compound  space group  system  method  remark  result
lone Al adatom at a step of Ag(100) whose edge runs along a close-packed row  -  -  transition-state theory on RPBE with r²SCAN+rVV10's prefactor  the same calculation in r2SCAN+rVV10 missed its lab check on barriers  rate per path of hopping along the step's foot (25 °C) 1.8e+06 s⁻¹; rate per path of hopping along the step's foot (100 °C) 3.7e+07 s⁻¹; rate per path of hopping along the step's foot (250 °C) 1.1e+09 s⁻¹; rate per path of hopping along the step's foot (400 °C) 7.6e+09 s⁻¹
thermal ALD, film: TiN, starting surface: TiN(100), mixed N/Ti termination, pulse sequence: Ti(CH3)Cl3, NH3  -  doses: 10 Pa for 2 s then 100 Pa for 10 s, with 5 s purges  a mean-field microkinetic model on rev-vdW-DF2 (worse than guessing on published processes)  this model missed its lab check; the model lacks some of a nitride's states, so a lack of growth may be false; growth from the precursor alone may be false; the model has no sink for the precursor's carbon, so any that stays limits growth; no sign that the precursor is stable; the precursor may go on decomposing, so the real window may end far lower; the film may be impure; by-products leave only because the model's crowding weakens their binding  highest temperature of the ALD window (scanned from 50 to 400 °C) 400 °C
amorphous Ga-Zn oxide (Ga:Zn = 1:5)  -  O atom (neighbours Zn at 1.93 Å (which has 4 O), Zn at 1.98 Å (4 O), Zn at 1.99 Å (3 O), Zn at 2.23 Å (4 O); 3.94 Å from the defect) at an O vacancy (charge +2; the missing O was bonded to 4 Zn; nearest metals Zn at 2.0 Å, Zn at 2.2 Å, Zn at 2.6 Å, Zn at 2.9 Å and Zn at 3.3 Å), 1 eV broadening, energy scale calibrated to ZnO's measured peak  LAK with a full core hole on r²SCAN geometries  such values missed their lab check; a learned potential made the glass  peak energy of the O K-edge absorption (5th of 6 peaks) 543.9 eV; peak energy of the O K-edge absorption (6th of 6 peaks) 546.5 eV
Al on Ta's site in a stack of amorphous SiO2 between TaN(001) electrodes with 4.0 more O per nm²  -  2.1 Å from the electrode's outer plane at interface 1, at a site bonded to 5 N + 1 O, 8.0×10¹³ per cm²  LAK  one site in one model; the defect moves or rebonds away from this site; includes another atom's leaving its site; not checked against measurements  formation energy at the electrode's Fermi level (against fcc Al and bcc Ta) -1.55 eV
β-Si3N4(0001) with 6.0 NH2 and 6.0 NH per nm², then modified (NH2 replaced by F: 0.7 per nm²)  -  recoil ejection of SiF from the surface, kick along the outward normal to the group SiF as a whole, which has 3 Si-N bonds to the surface and whose Si lies 2.32 Å below the highest atom, 1.50 nm² cell at 0 K  DFT-r2SCAN  -  mean length of its Si-N bonds to the surface (before the kick) 1.71 Å; Si-F bond length within the group (before the kick) 1.61 Å; total Bader charge of the group (before the kick) 2.25 e; Bader charge of the kicked Si (before the kick) 3.12 e; mean Bader charge of the N bonded to it (before the kick) -2.20 e
(111) surface of SrF2  -  reaction Sr* + 2 F* + 2 Hdmae(g) → Sr vacancy + Sr(dmae)2(g) + 2 HF(g) (dmae = 2-dimethylaminoethoxide) at a top Sr atom (originally bonded to 7 F), 1.29 nm² cell  r²SCAN+rVV10  this method missed its lab check on which materials etch  overall reaction energy per atom removed 7.39 eV
ordered ZnSe0.25S0.75  No. 215  ruthenium on the zinc site (RuZn), an ordered alloy  G0W0@r²SCAN + r²SCAN relaxation energies  less sure for a partly filled d or f shell; the host's gap may be too narrow; not converged with the cell's size; not checked against measurements  transition level above valence band (+2/+1) 0.86 eV
decomposition of surface-bound SiHCl3 to surface-bound SiCl3 and H on Si-terminated ZrSi2(021) (c < a < b)  -  -  RPBE//rev-vdW-DF2  not checked against measurements  reaction energy (each species adsorbed separately) -0.96 eV
the fifth transition state in the aqueous cleavage of the Ge-N bond of GeF3-NHGe(OH)3 (a cluster model of the oxidised surface of a nitride of Ge) by HF  -  3 further explicit waters, etchant at 1 mol/L, associative path; at this point: Ge-N breaks  ωB97M-V/SMD//B3LYP-D4  -  intrinsic atomic orbital charge on the central Ge 1.91 e; intrinsic atomic orbital charge on the leaving N -0.97 e
clean MgO(100) surface with an adsorbed Fe_4 cluster  -  lowest heaped or upright form  r²SCAN+rVV10  -  shortest Fe-Fe distance within the cluster 2.28 Å; shortest distance to a surface O atom 1.95 Å; net Bader charge on the cluster -0.16 e; net Hirshfeld spin moment on the cluster 13.6 μB; adhesion energy against the free cluster frozen in this shape (positive if bound) 2.68 eV
reaction Hf(MeCp)N* + H* → HfN* + MeCpH* on Hf/N-terminated HfN(100)  -  MeCpH: 1-methylcyclopentadiene  RPBE//rev-vdW-DF2  this method puts whole depositions too far uphill  reaction energy (each species adsorbed separately) 1.45 eV
shorted capacitor of tetragonal (P42/nmc) ZrO2 (100) between O-ended IrO2(100) electrodes  -  8 cation planes thick, clamped to the polar phase's lattice, pseudocubic indices, fourfold axis in the plane along the polar phase's long axis, rutile IrO2 strained to fit the film, single domain, at the wider of its two interfaces  r²SCAN+rVV10  not checked against measurements; the film reconstructed here  areal density of contacts from the film's O to the electrode's Ir 7.5 per nm²; shortest length of contacts from the film's O to the electrode's Ir 1.96 Å; mean length of contacts from the film's O to the electrode's Ir 1.99 Å; areal density of contacts from the film's Zr to the electrode's O 10.0 per nm²; shortest length of contacts from the film's Zr to the electrode's O 2.06 Å; mean length of contacts from the film's Zr to the electrode's O 2.29 Å
a-InGaZnO4 with interstitial H  -  mean over 9 sites with 1 In + 1 Zn around the site  DFT-HSE06  a learned potential made the glass; not checked against measurements; in r2SCAN it would probably ionise first at some sites  lowest single-hop barrier (charge -1, H moves among the metals) 0.89 eV
monoclinic ZrO2  P21/c  La on Zr's site next to Si on Zr's site, charge -1, C1 symmetry, local vibrational mode: the 3rd highest of 3  HSE06 at r²SCAN's lattice  its lab check passed, but had no case like this; may lie within the host's longitudinal optical band  harmonic wavenumber 833 cm-1
O interstitial near the SiO2/4H-SiC(11-20) interface  -  0.6 Å into the amorphous SiO2 from interface 1, bonded to 2 Si at charge +2, bonded to 2 Si at charge -2, Fermi level at the VBM of 4H-SiC, against O2 molecules  HISS  one site in one model; the defect moves or rebonds away from this site; not checked against measurements  formation energy (charge +2) -4.30 eV; formation energy (charge +1) -2.92 eV; formation energy (charge 0) -1.73 eV
(101) face of alpha-cristobalite SiO2 carrying 4.9 hydroxyls per square nanometre as single silanols  -  Al atom (bonded to 3 O, and to O of the surface) of intact adsorbed Al(OEt)3, coverage 0.61 per nm²  PBEsol ΔSCF on r²SCAN+rVV10 geometries  not checked against measurements  core-level Al 2p3/2 binding-energy shift (relative to Al bonded to 3 O in gaseous Al(OEt)3) -0.43 eV
reaction Al(iPr-amd)(C2H5)2* → Al(iPr-amd)(C2H5)* + C2H5* on Al-terminated NiAl(100)  -  iPr-amd: N,N'-diisopropylacetamidinate  r²SCAN+rVV10//rev-vdW-DF2  the same calculation in rev-vdW-DF2 missed its lab check  energy of the transition state relative to the gas-phase reactant -2.08 eV
a-Ga-Zn-O (cation ratio Ga:Zn = 2:1)  -  O atom (bonded to 2 Ga and 1 Zn; 2.88 Å from the defect) at an O vacancy with one H 3.4 Å away (charge +1; as H on metal; the missing O was bonded to 2 Ga and 1 Zn; the metals nearest to the vacant site are Ga at 1.7 Å, Ga at 2.0 Å, Zn at 2.1 Å, Ga at 3.3 Å and Zn at 3.4 Å)  DFT-r2SCAN  not checked against measurements; a learned potential made the glass; without the cell's charged background, about 0.2 eV higher per unit of positive charge; with the core hole its sign may differ  initial-state O 1s binding-energy shift (relative to its element's mean in the defect-free film) -0.49 eV; initial-state O 1s binding-energy shift (relative to the same atom without the defect) -0.34 eV
gas-phase reaction NiBr2 + NH3 → NiBr(NH2) + HBr  -  -  CCSD(T)//PBE0-D3(BJ)  not checked against measurements; the program warned about an electronic state  reaction enthalpy at 298 K 91.5 kJ/mol
diamond cubic Si  -  indium–nickel complex (In_Si–Ni_i), charge 0, spin 1/2, about Cs symmetry, nucleus: In with 4 Si at 2.48 to 2.68 Å and 1 Ni at 2.53 Å, part of the defect, 2.53 Å from the atom with the most spin  DFT-HSE06  the isotropic part lacks core polarization  isotropic ¹¹⁵In hyperfine coupling a -4.42 MHz; axial ¹¹⁵In hyperfine coupling b (A∥ = a + 2b) 59.6 MHz
non-crystalline In–Ga–Zn oxide with [In]:[Ga]:[Zn] = 2:1:2  -  Ga atom (bonded to 5 O; 3.56 Å from the defect) at an O vacancy holding two H (charge 0; as two H on metals; the missing O was bonded to 2 In and 1 Zn; nearest metals Zn at 2.0 Å, In at 2.1 Å, Zn at 2.9 Å, In at 3.1 Å and Zn at 3.4 Å)  HSE06 on r²SCAN geometries  such values missed their lab check; a learned potential made the glass; includes a lasting rearrangement of the glass  quadrupole coupling C_Q of ⁷¹Ga -24.1 MHz
RuTi  Pm-3m  N trapped at a vacancy of Ti, N next to 1 Ru and 4 Ti, one Ru atom moved from its own site to a site of Ti, including the vacancy's formation, N taken from N2 gas, removed Ti referred to the pure element  RPBE on rescaled r²SCAN geometries  not checked against measurements  solution energy (without zero-point energy) 3.19 eV; solution energy (with zero-point energy from r2SCAN) 3.22 eV
non-crystalline In–Ga–Zn oxide with [In]:[Ga]:[Zn] = 1:2:1  -  O atom (neighbours In at 2.12 Å (which has 5 O), In at 2.18 Å (5 O), In at 2.19 Å (5 O), In at 2.23 Å (6 O); 2.71 Å from the defect) at an O vacancy (charge +2; the missing O was bonded to 2 In, 1 Ga and 1 Zn; nearest metals In at 2.3 Å, In at 2.5 Å, Ga at 2.5 Å, Zn at 2.5 Å and In at 3.3 Å), 1 eV broadening, energy scale calibrated to ZnO's measured peak  r²SCAN with half a core hole  not checked against measurements; a learned potential made the glass  peak cross-section of the O K-edge absorption (1st of 2 peaks) 1.10 Mb; peak cross-section of the O K-edge absorption (2nd of 2 peaks) 0.88 Mb
amorphous In-Ga-Zn oxide (In:Ga:Zn = 1:4:1)  -  O atom (neighbours Ga at 1.88 Å (which has 4 O), Ga at 1.96 Å (5 O), Ga at 2.02 Å (5 O); 2.61 Å from the defect) at an O vacancy (charge +2; the missing O was bonded to 1 In and 2 Ga; nearest metals In at 1.8 Å, Ga at 2.2 Å, Ga at 2.5 Å, In at 3.2 Å and Ga at 3.5 Å)  HSE06 on r²SCAN geometries  such values missed their lab check; a learned potential made the glass; includes a lasting rearrangement of the glass  quadrupole coupling C_Q of ¹⁷O 7.67 MHz; field-gradient asymmetry η 0.31
non-crystalline In–Ga–Zn oxide with [In]:[Ga]:[Zn] = 3:1:1  -  Ga atom (with a share of the trapped electrons; neighbours O at 1.88, 1.90 and 1.96 Å; nearest metal In at 2.71 Å; 1.75 Å from the defect) at an O vacancy with one H 2.7 Å away (charge -1; as H on metal; the missing O was bonded to 2 In and 1 Ga; the metals nearest to the vacant site are In at 1.5 Å, Ga at 1.7 Å, In at 2.9 Å, Zn at 3.2 Å and In at 3.3 Å)  HSE06 ΔSCF on r²SCAN geometries  not checked against measurements; a learned potential made the glass; metals trap two of the electrons, and in HSE06 such forms are almost never as stable as charge +1; includes a lasting rearrangement of the glass; without the cell's charged background, about 0.2 eV higher per unit of positive charge  core-level Ga 2p binding-energy shift (relative to its element's mean in the defect-free film) -0.14 eV
wurtzite-type Al0.86B0.14N(0001) layer contacted on both sides by grounded MoSi2(110) electrodes  -  8 cation planes thick, ordered alloy with zigzag chains of the rarer cation, tetragonal MoSi2 strained to fit the film, abrupt single-domain model  TASK on r²SCAN+rVV10 geometries  not checked against measurements; an electrode reconstructed  out-of-plane electric field in the film (negative if it opposes the polarization) -2.5 MV/cm
fluorinated monoclinic HfO2(-111) surface with 18.3 F atoms per nm²  -  recoil ejection of O from the surface, kick along the outward normal to the O atom, which has 4 O-Hf bonds to the surface and lies 2.94 Å below the highest atom, 1.31 nm² cell at 0 K, one trajectory after a recoil of 18.95 eV  r²SCAN molecular dynamics  -  rise of the O (at 3.61 fs) 0.54 Å; rise of the O (at 7.53 fs) 1.07 Å; rise of the O (at 11.42 fs) 1.51 Å; rise of the O (at 17.45 fs) 2.02 Å; rise of the O (at 24.92 fs) 2.50 Å; rise of the O (at 35.44 fs) 3.02 Å
non-crystalline In–Ga–Zn oxide with [In]:[Ga]:[Zn] = 2:3:1  -  O atom (bonded to 1 In, 1 Ga and 2 Zn; 3.37 Å from the defect) at an O vacancy holding two H (charge +2; as one H on metal and a hydroxyl; the missing O was bonded to 1 In, 2 Ga and 1 Zn; nearest metals Ga at 1.8 Å, Ga at 2.3 Å, In at 2.4 Å, Zn at 2.8 Å and Ga at 3.4 Å)  DFT-r2SCAN  not checked against measurements; a learned potential made the glass; without the cell's charged background, about 0.2 eV higher per unit of positive charge; with the core hole its sign may differ  initial-state O 1s binding-energy shift (relative to its element's mean in the defect-free film) 0.22 eV; initial-state O 1s binding-energy shift (relative to the same atom without the defect) 0.36 eV
WC  No. 187  Zn dissolved, rich limits set by the pure elements or spontaneous vacancies, ignoring other compounds  PBEsol on r²SCAN geometries  not checked against measurements  equilibrium activation energy of diffusion as an interstitial, from its most stable site (W-rich) 5.29 eV; equilibrium activation energy of diffusion as an interstitial, from its most stable site (C-rich) 5.78 eV
Na on Zr's site in amorphous Zr41Si11N48  -  mean over sites  DFT-r2SCAN  not checked against measurements; a learned potential made the glass; other atoms move most in some hops; some hops don't start from their lowest state; sites were chosen for an easy hop of the host's atom  barrier to hop into a neighbouring Zr vacancy 0.42 eV
HfO2 (polar orthorhombic, No. 29) doped with Mg and Ta on 3.12% and 6.25% of the cation sites respectively  -  stress-free, one quasi-random Hf29Ta2MgO64 cell  r²SCAN+rVV10  not checked against measurements  calculated band gap (counting any defect levels) 4.2 eV
As vacancy near the Al2O3/In-terminated InAs(001) interface  -  5.1 Å into the InAs from interface 1, the upper cation-terminated (001) face of InAs against Al2O3, at a site bonded to 4 In  DFT-HSE06  one site in one model; one charge is only metastable; the defect moves or rebonds away from this site; this method missed its lab check  transition level above valence band of InAs (-1/-3) 1.08 eV; transition level below conduction band of InAs (-1/-3) -0.84 eV; transition level above valence band of amorphous Al2O3 (-1/-3) 3.44 eV; transition level below conduction band of amorphous Al2O3 (-1/-3) 2.00 eV; transition level above valence band of InAs (-2/-3) 1.06 eV; transition level below conduction band of InAs (-2/-3) -0.81 eV